Calculated properties

Crystal, System, Method, Remark, Minimum Rh–Rh bond length [Å], max. Rh-Rh bond distance [Å], Bond length between surface Rh and adsorbate Co [Å]
bare Rh(111), "surface Rh atom (bonded to 9 Rh, and to Co of the adsorbate; level with the adsorbate-free surface's top heavy atom) beside intact adsorbed CoCp(CO)2, coverage 1.01 per nm²", r2SCAN+rVV10, "at best metastable, as a reacted form is lower", 2.65, 2.73, 2.63